First-principles data

At the PBE+D3 level, alpha-NaAlO2 (R-3m) shows an electron effective mass m* of 0.38 m₀.
According to DFT (PBEsol), molybdenum tungsten oxide (MoWO6) (Amm2, #38) (ε_biax = +1.6% in the (001) plane) has an electron effective mass m* of 0.40 m₀.
According to DFT (PBEsol), barium lead hafnium oxide (BaPbHf2O6) (P4/mmm, #123) ((001)-plane biaxial strain: +1.6%, cell clamped out of plane) has an electron effective mass m* of 0.43 m₀.
At the PW91 level, a nanosheet of CuSbBr4 shows an electron effective mass m* of 0.36 m₀.
According to rev-vdW-DF2, lead tin iodide (PbSnI4) (R-3m, #166) has an electron effective mass m* of 0.33 m₀.
At the PBE+D3 level, gamma-trigermanium tetranitride (Fd-3m, #227) shows an electron effective mass m* of 0.17 m₀.
According to DFT-LDA, scandium aluminum nitride (ScAlN2) (P3m1, #156) has an electron effective mass m* of 1.06 m₀.
At the DFT-LDA level, GeSi2O6 (C222, #21) (P = 3 GPa) shows an electron effective mass m* of 0.84 m₀.
At the SCAN level, tin lead oxide (Sn9Pb3O16) (C222, #21) shows an electron effective mass m* of 0.29 m₀.
At the optB86b-vdW level, HfGeSi2O8 (Pmmm, #47) shows an electron effective mass m* of 0.48 m₀.
At the DFT (PBEsol) level, mercury zinc telluride (HgZn3Te4) (Cm, #8) shows an electron effective mass m* of 0.06 m₀.
According to DFT (r2SCAN), KZnCO3F (P-6m2, #187) has an electron effective mass m* of 0.42 m₀.
According to TASK, In2Ga2AlN5 (C2221) (+0.5% uniaxial strain along [010]) has an electron effective mass m* of 0.17 m₀.
According to DFT-LDA, Bi2Se2ICl (Pmn21, #31) has an electron effective mass m* of 0.31 m₀.
According to DFT (PBEsol), lithium niobium sulfide (Li3NbS4) (P-43m, #215) (ε_biax = +0.75% in the (001) plane) (remark: doubtful) has an electron effective mass m* of 1.84 m₀.
At the DFT-LDA level, Al2GaP2As (P3m1, #156) shows an electron effective mass m* of 0.35 m₀.
At the GFN1-xTB (tight binding) level, Mo4S3Se4Te (Pm, #6) (remark: doubtful: it relaxed to a cell whose proportions differ from the given one's by over 8%) shows an electron effective mass m* of 0.99 m₀.
According to r2SCAN+D3(BJ)-ATM, Cs2ZrBrI5 (I4mm, #107) (remark: doubtful) has an electron effective mass m* of 1.17 m₀.
At the DFT (PBEsol) level, Mg2SSe (P3m1, #156) shows an electron effective mass m* of 0.22 m₀.
According to DFT-LDA, gold bismuth chloride (AuBiCl4) (Cmmm, #65) has an electron effective mass m* of 0.42 m₀.
At the DFT (PBEsol) level, GaY2BN4 (Pm, #6) shows an electron effective mass m* of 0.99 m₀.
According to DFT (PBEsol), BaPb2As2O8 (P1, #1) ((010)-plane biaxial strain: +2%, cell clamped out of plane) has an electron effective mass m* of 0.51 m₀.
At the DFT (PBEsol) level, tantalum niobium oxide (TaNbO5) (Cmmm, #65) shows an electron effective mass m* of 0.39 m₀.
According to GLLB-SC, gallium aluminum nitride (Ga2AlN3) (P3m1, #156) has an electron effective mass m* of 0.25 m₀.
According to DFT (PBE), RuSi (ruthenium monosilicide) (P213, #198) (in the unit cell of FeSi) (remark: doubtful: the gap is so narrow that the bands may be inverted) has an electron effective mass m* of 0.58 m₀.
According to DFT (PBEsol), 15R-carborundum ((0001)-plane biaxial strain: +2.4%, cell clamped out of plane) has an electron effective mass m* of 0.34 m₀. Experimentally, unstrained SiC (15R, R3m) has an electron mass of 1 m_e.
At the DFT (PBEsol) level, lanthanum lutetium scandium oxide (La2LuScO6) (Pm, #6) shows an electron effective mass m* of 0.64 m₀.
At the DFT-LDA level, Zr2S3Se (P3m1, #156) (remark: doubtful: the gap is so narrow that the bands may be inverted) shows an electron effective mass m* of 0.47 m₀.
According to GLLB-SC, ZnF2 (P6222) has an electron effective mass m* of 0.68 m₀.
According to DFT (PBE), Lu2Ge2O5 (P-3m1, #164) (P = 4.5 GPa) has an electron effective mass m* of 0.36 m₀.
According to DFT (PBE), CdZn3Te4 (R3m) has an electron effective mass m* of 0.07 m₀.
According to DFT (PBEsol), tantalum vanadium molybdenum oxide (TaVMoO8) (Cm, #8) has an electron effective mass m* of 1.12 m₀.